Calculated properties

With HSE12s, we obtain for the (10-10) surface of CaPtSn in P-62m (6.4 Å film) (remark: doubtful: it includes the strain energy of another functional's geometry) a surface energy of 0.92 J/m².
Calculations on CoCrO4 in C2/c with r2SCAN meta-GGA yield a lattice constant a of 5.493 Å, a lattice constant b of 8.166 Å and a lattice constant c of 6.206 Å.
Calculations on ordered ZrIrSi$_{0.5}$Ge$_{0.5}$ in Pmn2$_{1}$ with r2SCAN+rVV10 yield a density of states within about 0.4 eV of the Fermi level of 0.508 states/eV per atom and an energy of mixing from ZrIrGe and ZrIrSi in the Pnma structure of 0.302 meV/atom.
Calculations on MgZnHfO4 in Cm with MS-B86bl yield a volume of 13.1 Å³ per atom.
With DFT (PBEsol), we obtain for BaGaSnSb$_{3}$ in P2$_{1}$/m a density of states within about 0.4 eV of the Fermi level of 0.253 states/eV per atom, a shear modulus (Hill average) of 15.07 GPa, a Young's modulus (Hill average) of 38.39 GPa, a Poisson's ratio (Hill average) of 0.273, a longitudinal speed of sound in a polycrystal of 2.828 km/s and a transverse speed of sound in a polycrystal of 1.580 km/s.
With optB88-vdW, we obtain for substitutional Zn on the Nb site (Zn$_\text{Nb}$) (5-fold site) in γ-Nb$_{4}$N$_{3}$ in I4/mmm (1/20 substitution) a density of states within about 0.4 eV of the Fermi level of 0.409 states/eV per atom.
With HSE06 hybrid DFT, we obtain for the (010) surface of Sr6S5Se in C2/m (19.1 Å film) a surface energy of 0.89 J/m².
With DFT (PBEsol), we obtain for the digallium tetraiodide (100) surface in C2 (12.4-Å-thick slab) a calculated smallest direct gap of 2.313 eV.
With MACE-MPA-0 (machine-learned potential), we obtain for substitutional P on the Te site (P$_\text{Te}$) (site 1 of 2) in ordered HfSe$_{1.5}$Te$_{0.5}$ in P3m1 (1/8 substitution) (remark: doubtful: it includes the strain energy of another functional's geometry) a substitution energy of 0.65 eV.
Calculations on the (100) BeAg₂SnS₄ surface in I4̄2m, no. 121 (10.5-Å-thick slab) with HISS (remark: doubtful: it includes the strain energy of another functional's geometry) yield a surface energy of 0.80 J/m².
With r2SCAN meta-GGA, we obtain for a neutral C interstitial in Mg6Ir in Cmcm (42-atom cell, Ir-rich) a formation energy of 1.16 eV.
Calculations on neutral antisite Al on the Co sublattice (Al$_\text{Co}$) (next to 4 Al, 4 Co, 2 Ni and 2 Rh) in RhCo$_{6}$Ni$_{2}$Al$_{3}$ in Fmmm (supercell size: 36 atoms, reference: pure elements) with r2SCAN meta-GGA (remark: doubtful: the cells may differ in a second way, such as a distortion that only some of them made, so their differences needn't come from the stated change) yield a formation energy of -1.17 eV.
With DFT-LDA, we obtain for IrCoPtAl in P4mm a calculated band gap of 0.00 eV.
With HISS, we obtain for the RbHgSbSe$_{3}$ (001) surface in P2$_{1}$/c (8.4-Å-thick slab) an electron affinity of 2.54 eV.
With HSEsol, we obtain for substitutional Pd on the Pt site (Pd$_\text{Pt}$) in half-Heusler YbPtBi (1/16 substitution) a density of states within about 0.4 eV of the Fermi level of 1.197 states/eV per atom.
With EAM (force field), we obtain for PtAu$_{3}$ in P4/mmm a volume of 17.6 Å³ per atom.
Calculations on substitutional Ti on the Sc site (Ti$_\text{Sc}$) (site 1 of 3) in Sc$_{3}$ZrGe$_{2}$C$_{2}$ in P3m1 (1/12 substitution) with DFT (PBEsol) yield a density of states within about 0.4 eV of the Fermi level of 0.288 states/eV per atom.
Calculations on substitutional Re on the In site (Re$_\text{In}$) in delafossite silver indium oxide (1/7 substitution) with HSE06 hybrid DFT (remark: doubtful: the moment doesn't fit the electron count, so bands are partly filled on this k-mesh) yield a calculated widest gap near the Fermi level of 0.596 eV, a calculated gap between filled and empty levels of 0.000 eV, a net spin moment of the cell of 2.25 μB and a largest spin moment on one atom of 1.802 μB. In the lab, undoped AgInO2 (α, delafossite, R-3m) shows a band gap of 1.9 eV.
Calculations on YPtNi in P-62m with r2SCAN meta-GGA yield a lattice constant a of 6.833 Å, a lattice constant c of 3.880 Å, a density of 10.88 g/cm³, a mean distance to the nearest neighbour of 2.629 Å and a shortest distance between two atoms of 2.567 Å.
With HSE06 hybrid DFT, we obtain for ordered Mg$_{0.25}$Zn$_{0.625}$Cd$_{0.125}$Se in P-42m (intermediate defect pair) a shortest distance between the two Cd atoms of 5.808 Å.
With HSE06 hybrid DFT, we obtain for the (100) surface of In3Ga2As5 in C2 (9.4 Å film) (remark: doubtful: the cells may differ in a second way, such as a distortion that only some of them made, so their differences needn't come from the stated change) an electron affinity of 3.99 eV.
With r2SCAN meta-GGA, we obtain for Sr$_{5}$Ag$_{3}$ in Fmmm a density of states within about 0.4 eV of the Fermi level of 0.676 states/eV per atom.
With TM, we obtain for Pb substituting for Al in KAg2AlF6 in R-3 (1 in 4) a net spin moment of the cell of 0.999 μB and a largest spin moment on one atom of 0.159 μB.
Calculations on NbRu$_{2}$Al in Fm-3m with DFT-LDA yield a density of states within about 0.4 eV of the Fermi level of 0.133 states/eV per atom.
Calculations on substitutional Ge on the Ga site (Ge$_\text{Ga}$) (5-fold site) in SrPtCuGa$_{2}$ in Cmme (1/12 substitution) with r2SCAN meta-GGA yield a density of states within about 0.4 eV of the Fermi level of 0.443 states/eV per atom.
With r2SCAN meta-GGA, we obtain for substitutional Sb on the S site (Sb$_\text{S}$) (3-fold site) in K$_{2}$SrZn$_{2}$S$_{4}$ in C2/m (1/24 substitution) a calculated widest gap near the Fermi level of 1.735 eV and a calculated gap between filled and empty levels of 0.577 eV.
Calculations on a neutral O interstitial (O$_\text{i}$) in HfNb$_{2}$IrO$_{8}$ in Cmmm (24-atom simulation cell) with BLYP yield a density of states within about 0.4 eV of the Fermi level of 0.092 states/eV per atom.
With WC, we obtain for ordered SrAl$_{0.25}$In$_{0.75}$ in Pm a formation energy of -0.33 eV per atom.
With r2SCAN meta-GGA, we obtain for the LaRhSn$_{3}$ (100) surface in I4mm (9.5-Å-thick slab) a mean distance to the nearest neighbour of 2.740 Å, a distance between the film's outermost nuclei of 7.699 Å and a shortest distance between two atoms of 2.517 Å.
With r2SCAN meta-GGA, we obtain for Ni2AuIn in I-4m2 a density of states within about 0.2 eV of the Fermi level of 0.564 states/eV per atom and a mean Fermi velocity of 4.925 10⁵ m/s.
Calculations on Hf$_{3}$N in R-3c with DFT (PBEsol) yield a bulk modulus of 160 GPa.
With DFT (PBEsol), we obtain for the hcp elemental barium (0001) surface (14.2-Å-thick slab) a density of states within about 0.2 eV of the Fermi level of 1.768 states/eV per atom.